Simulation summary

Compound & Symmetry & System & Method & Remark & γ_surf [J m⁻²] \\
\hline
(0 1 0)-oriented CdZn2S3 surface & Cc, No. 9 & 5.9 Å thick & Stillinger-Weber (force field) & - & 1.06 \\
(0 1 0)-oriented GaS surface & Pnnm, No. 58 & 9.3 Å thick & AM05 & doubtful: it includes the strain energy of another functional's geometry & 0.97 \\
(1 0 0)-oriented SrAuZn3 surface & I4mm, No. 107 & 6.4 Å thick & GGA-PBEsol & - & 0.89 \\
Y5Zn & P4/mmm & (110) surface, 10.0 Å film & vdW-DF3-opt1 & doubtful: it includes the strain energy of another functional's geometry & 1.11 \\
(0 1 0)-oriented KNaPdS2 surface & Cmc21, No. 36 & 5.5 Å thick & HSE06 hybrid DFT & - & 0.40 \\
(11-20)-oriented BeCdZnTe3 surface & P3m1, No. 156 & 6.4 Å thick & PET-MAD-S 1.6 (machine-learned potential) & - & 0.30 \\
(1 0 0)-oriented In5AsSb4 surface & I-4, No. 82 & 20.3 Å thick & MACE-MPA-0+D3(BJ) (machine-learned potential) & - & 0.67 \\
(11-20)-oriented TaVB4 surface & P6/mmm, No. 191 & 4.6 Å thick & optB88-vdW & doubtful: it includes the strain energy of another functional's geometry & 3.07 \\
MgHg2SSe2 & Cmc21 & (110) surface, 12.6 Å film & GGA-PBEsol & - & 0.33 \\
SrMgAgAl2 & Imm2 & (010) surface, 9.0 Å film & HSE06 hybrid DFT & doubtful: it includes the strain energy of another functional's geometry & 0.87 \\
Pd3Zn2Al2 & R-3m & (0001) surface, 13.6 Å film & r2SCAN meta-GGA & - & 1.24 \\
(0 0 1)-oriented Mn2Pd6Ag surface & C2/m, No. 12 & 7.8 Å thick & r2SCAN+rVV10 & not the ground state; doubtful: it includes the strain energy of another functional's geometry & 2.20 \\
(11-20)-oriented CdInPS surface & R3m, No. 160 & 8.3 Å thick & AM05 & - & 0.50 \\
(11-20)-oriented TaNb3C2N2 surface & P-6m2, No. 187 & 7.5 Å thick & optB88-vdW & doubtful: it includes the strain energy of another functional's geometry & 3.25 \\
Ba2PN3 & Cmcm & (110) surface, 10.9 Å film & GGA-PBEsol & - & 0.76 \\
(11-20)-oriented In2O3 surface & R-3, No. 148 & 11.1 Å thick & GGA-PBEsol & - & 1.20 \\
La3RuTe & C2/m & (010) surface, 8.6 Å film & HSE06 hybrid DFT & doubtful: it includes the strain energy of another functional's geometry & 0.73 \\
(1 0 0)-oriented CdZn4S3Se2 surface & I-4m2, No. 119 & 3.9 Å thick & r2SCAN meta-GGA & - & 0.37 \\
HfO2 & P42/nmc & (100) surface, 3.6 Å film & GGA-PBEsol & doubtful: the cells may differ in a second way, such as a distortion that only some of them made, so their differences needn't come from the stated change & 1.04 \\
(1 0 0)-oriented MgZn2S2Se surface & Imm2, No. 44 & 9.7 Å thick & r2SCAN+D3(BJ) & - & 0.65 \\
(0001)-oriented Pd3Cu surface & P63/mmc, No. 194 & 6.7 Å thick & HSE06 hybrid DFT & doubtful: it includes the strain energy of another functional's geometry & 1.25 \\
(1 0 0)-oriented LaAu2GaSn surface & P4/nmm, No. 129 & 9.1 Å thick & MS1 & doubtful: it includes the strain energy of another functional's geometry & 1.03 \\
Li2O & P42/mnm & (001) surface, 4.6 Å film & SCAN & doubtful: it includes the strain energy of another functional's geometry & 1.39 \\
(1 0 0)-oriented YScAs surface & P4/nmm, No. 129 & 12.2 Å thick & HSE06 hybrid DFT & doubtful: it includes the strain energy of another functional's geometry & 1.24 \\